{"formula": "NiPtO4", "sg": "P2/m", "xc": "r2SCAN+rVV10", "formation energy from the elements [eV atom⁻¹]": -0.74}